Calculated properties

Ga4Pt3TiY2 [P-4m2] by DFT (r2SCAN) -> volume 18.5 Å³ per atom